1. cubic pyrochlore Cd2O7Re2: PBEsol spin moment of rhenium 0.00 Bohr magnetons